Simulation summary

crystal & space group & system & method & remark & ⁶⁷Zn isotropic hyperfine interaction A$_{iso}$ [MHz] & ⁶⁷Zn dipolar hyperfine coupling T (A∥ = a$_{iso}$ + 2T) [MHz] \\
\hline
wurtzite ZnO & P63mc & S on O's site, charge +1, spin 1/2, about C1 symmetry, nucleus: Zn with 3 O at 1.95 to 1.96 Å and 1 S at 2.26 Å, 2.26 Å from the atom with the most spin & PBEsol on HSE06 geometries & this charge is never the stable one; not fully relaxed; probably depends on the cell's size; sensitive to the k-mesh; the isotropic part lacks core polarization & -3.92 & -0.84 \\